Task: estimate the transition-state theory on HSE06-D3(BJ)//r2SCAN+rVV10 result for tetrakis(dimethylamido)titanium adsorbed on a full inhibitor layer of acetic acid (bound by AcOH + OH* → C2H3O2* + H2O; 3.4 per nm²) on a-SiO2 slab with 4.1 surface OH per nm² (slab cell with a surface area of 1.45 nm²) (remark: not checked against measurements; one patch of a glass that a learned potential made; the slab has a lower form; with estimated vibrations).
Answer: Arrhenius activation energy of molecular desorption at 250 °C 0.64 eV, base-10 logarithm of the rate constant for desorption of the intact molecule in s⁻¹ at 150 °C 11.2 and base-10 logarithm of the rate constant for desorption of the intact molecule in s⁻¹ at 250 °C 12.7